Simulation summary

compound; space group; case; method; remark; result
tetragonal SrTiO3; I4/mcm; Cr on Ti's site, charge +1, spin 1/2, about C1 symmetry, nucleus: O with 1 Cr at 1.76 Å, 1 Ti at 2.26 Å and 3 Sr at 2.60 to 2.80 Å, 1.76 Å from the atom with the most spin; PBEsol on HSE06 geometries; some of the distortion may be the host's own; "isotropic ¹⁷O hyperfine coupling a 2.42 MHz; axial ¹⁷O hyperfine coupling b (A∥ = a + 2b) -2.72 MHz; quadrupole coupling eQVzz/h of ¹⁷O -2.23 MHz; net spin on the atom (in its Voronoi cell) -0.048 electrons"
monoclinic HfO2; -; Ti–F complex (Ti_Hf–F_O), charge -1, spin 1, on the O site with 3 Hf at a mean 2.08 Å, about C1 symmetry, nucleus: O with 3 Hf at 2.09 to 2.18 Å and 1 Ti at 2.21 Å, 2.21 Å from the atom with the most spin; PBEsol on HSE06 geometries; -; "isotropic ¹⁷O hyperfine coupling a 2.77 MHz; axial ¹⁷O hyperfine coupling b (A∥ = a + 2b) 0.84 MHz; quadrupole coupling eQVzz/h of ¹⁷O -0.93 MHz; net spin on the atom (in its Voronoi cell) 0.038 electrons"
α-quartz SiO2; P3221; Ge on Si's site next to Mg on Si's site, charge -1, spin 1/2, about C1 symmetry, nucleus: O with 1 Si at 1.61 Å and 1 Ge at 1.74 Å, 2.86 Å from the atom with the most spin; DD-PBE0 on HSE06 geometries; HSE06, which gave the structure, may spread the hole too far; "isotropic ¹⁷O hyperfine coupling a -0.94 MHz; axial ¹⁷O hyperfine coupling b (A∥ = a + 2b) -4.24 MHz; quadrupole coupling eQVzz/h of ¹⁷O -6.87 MHz; net spin on the atom (in its Voronoi cell) 0.020 electrons"
β-Ga2O3; C2/m, monoclinic; vacancy–Zn complex (V_O–Zn_Ga), charge 0, spin 1/2, on the O site with 3 Ga at a mean 1.91 Å and the Ga site with 6 O at a mean 2.00 Å, about C1 symmetry, nucleus: O with 3 Ga at 1.84 to 1.95 Å, 1.84 Å from the atom with the most spin; DFT-HSE06; this charge is never the stable one; "isotropic ¹⁷O hyperfine coupling a -47.6 MHz; axial ¹⁷O hyperfine coupling b (A∥ = a + 2b) -9.74 MHz; quadrupole coupling eQVzz/h of ¹⁷O 6.74 MHz; field-gradient asymmetry η 0.15; net spin on the atom (in its Voronoi cell) 0.059 electrons; net s spin on the atom (in its PAW sphere) 0.006 electrons"
monoclinic ZrO2; P21/c; Al on Zr's site next to a vacancy of O, charge +2, spin 1/2, on the O site with 3 Zr at a mean 2.09 Å, about C1 symmetry, nucleus: O with 3 Zr at 2.02 to 2.23 Å, 2.58 Å from the atom with the most spin; DD-PBE0 on HSE06 geometries; -; "isotropic ¹⁷O hyperfine coupling a -14.4 MHz; axial ¹⁷O hyperfine coupling b (A∥ = a + 2b) -9.65 MHz; quadrupole coupling eQVzz/h of ¹⁷O -1.18 MHz; net spin on the atom (in its Voronoi cell) 0.054 electrons"
InGaZnO4; P2/m; Rh on Ga's site, Ga and Zn ordered in rows, charge 0, spin 1, about Cs symmetry, nucleus: O with 2 Zn at 1.96 to 1.97 Å, 1 Rh at 2.02 Å and 1 Ga at 2.08 Å, 2.02 Å from the atom with the most spin; DFT-HSE06; -; "isotropic ¹⁷O hyperfine coupling a -29.7 MHz; axial ¹⁷O hyperfine coupling b (A∥ = a + 2b) 7.78 MHz; quadrupole coupling eQVzz/h of ¹⁷O -2.91 MHz; field-gradient asymmetry η 0.89; net spin on the atom (in its Voronoi cell) 0.187 electrons; net s spin on the atom (in its PAW sphere) 0.008 electrons"
HfSiO4; I41/amd; Al on Si's site next to Ti on Hf's site, charge +2, spin 3/2, about C1 symmetry, nucleus: O with 1 Si at 1.66 Å and 1 Hf at 2.11 Å, 3.49 Å from the atom with the most spin; r2SCAN on HSE06 geometries; in a test radical the isotropic part was over 25% off the all-electron value; "isotropic ¹⁷O hyperfine coupling a -26.3 MHz; axial ¹⁷O hyperfine coupling b (A∥ = a + 2b) -29.9 MHz"
tetragonal rutile SnO2; -; Sc replacing Sn, charge +1, spin 1, about C2v symmetry, nucleus: O with 2 Sn at 2.18 Å and 1 Sc at 2.27 Å, with the most spin, mean of 2 alike; PBEsol on HSE06 geometries; not a gapped ground state in this method; "isotropic ¹⁷O hyperfine coupling a -9.80 MHz; axial ¹⁷O hyperfine coupling b (A∥ = a + 2b) -38.2 MHz; quadrupole coupling eQVzz/h of ¹⁷O -5.44 MHz; net spin on the atom (in its Voronoi cell) 0.536 electrons"
alpha-Al2O3; R-3c; Se on O's site, charge +1, spin 1/2, about C2 symmetry, nucleus: O with 4 Al at 1.89 to 2.05 Å, 2.72 Å from the atom with the most spin, mean of 2 alike; r2SCAN on HSE06 geometries; "this charge is never the stable one; in a test radical the isotropic part was over 25% off the all-electron value"; "isotropic ¹⁷O hyperfine coupling a -36.6 MHz; axial ¹⁷O hyperfine coupling b (A∥ = a + 2b) -13.8 MHz"
α-quartz GeO2; -; Ti replacing Ge, charge +1, spin 1/2, about C1 symmetry, nucleus: O with 1 Ge at 1.76 Å and 1 Ti at 1.77 Å, 2.89 Å from the atom with the most spin; r2SCAN on HSE06 geometries; "a lower, rearranged state exists; in a test radical the isotropic part was over 25% off the all-electron value"; "isotropic ¹⁷O hyperfine coupling a -12.2 MHz; axial ¹⁷O hyperfine coupling b (A∥ = a + 2b) -13.5 MHz"
h-BN; P63/mmc, hexagonal; H–O complex (H_i–O_N), at the measured lattice, charge +1, spin 1/2, about Cs symmetry, nucleus: O with 3 B at 1.47 to 1.55 Å, part of the defect, 2.21 Å from the atom with the most spin; DFT-HSE06; -; "isotropic ¹⁷O hyperfine coupling a -30.4 MHz; axial ¹⁷O hyperfine coupling b (A∥ = a + 2b) -6.89 MHz; quadrupole coupling eQVzz/h of ¹⁷O 5.60 MHz; field-gradient asymmetry η 0.18; net spin on the atom (in its Voronoi cell) 0.038 electrons; net s spin on the atom (in its PAW sphere) 0.003 electrons"
rock-salt MgO; -; Hf replacing Mg, charge +1, spin 1/2, about D4h symmetry, nucleus: O with 1 Hf at 2.08 Å and 5 Mg at 2.14 to 2.17 Å, 2.08 Å from the atom with the most spin, mean of 2 alike; DFT-HSE06; -; "isotropic ¹⁷O hyperfine coupling a 1.60 MHz; axial ¹⁷O hyperfine coupling b (A∥ = a + 2b) -0.74 MHz; quadrupole coupling eQVzz/h of ¹⁷O 0.77 MHz; field-gradient asymmetry η 0.00; net spin on the atom (in its Voronoi cell) 0.005 electrons; net p spin on the atom (in its PAW sphere) -0.007 electrons"
ordered Hf0.5Zr0.5O2; Pc, monoclinic; O–Ta complex (O_i–Ta_Hf), polar orthorhombic phase, Hf and Zr in alternate (001) planes, charge -2, spin 1/2, about C1 symmetry, nucleus: O with 2 Zr at 2.01 to 2.17 Å and 1 Ta at 2.10 Å, 2.1 Å from the atom with the most spin; PBEsol on HSE06 geometries; -; "isotropic ¹⁷O hyperfine coupling a 1.75 MHz; axial ¹⁷O hyperfine coupling b (A∥ = a + 2b) -4.30 MHz; quadrupole coupling eQVzz/h of ¹⁷O 2.26 MHz; net spin on the atom (in its Voronoi cell) 0.047 electrons"
bixbyite In2O3; -; Zn–Ge complex (Zn_In–Ge_In), charge +1, spin 1/2, on the In site with 6 O at a mean 2.18 Å and the In site with 6 O at a mean 2.19 Å, about C1 symmetry, nucleus: O with 1 Zn at 2.19 Å and 3 In at 2.26 to 2.43 Å, with the most spin; r2SCAN on HSE06 geometries; "a lower, rearranged state exists; in a test radical the isotropic part was over 25% off the all-electron value"; "isotropic ¹⁷O hyperfine coupling a -76.1 MHz; axial ¹⁷O hyperfine coupling b (A∥ = a + 2b) -82.3 MHz"
anatase (TiO2); -; Co replacing Ti, charge 0, spin 1/2, about C2v symmetry, nucleus: O with 2 Ti at 1.90 to 1.98 Å and 1 Co at 1.91 Å, 1.91 Å from the atom with the most spin, mean of 2 alike; PBEsol on HSE06 geometries; a lower, rearranged state exists; "isotropic ¹⁷O hyperfine coupling a -0.15 MHz; axial ¹⁷O hyperfine coupling b (A∥ = a + 2b) 1.71 MHz; quadrupole coupling eQVzz/h of ¹⁷O -4.72 MHz; net spin on the atom (in its Voronoi cell) -0.017 electrons"
zinc-blende GaAs; F-43m, cubic; O–As complex (O_As–As_Ga), charge 0, spin 1/2, about C3v symmetry, nucleus: O with 3 Ga at 1.98 Å, part of the defect, 3.11 Å from the atom with the most spin; DD-PBE0 on HSE06 geometries; "this charge is never the stable one; the cell is far too small for this state"; "isotropic ¹⁷O hyperfine coupling a -158 MHz; axial ¹⁷O hyperfine coupling b (A∥ = a + 2b) -1.57 MHz; quadrupole coupling eQVzz/h of ¹⁷O 7.78 MHz; net spin on the atom (in its Voronoi cell) 0.039 electrons"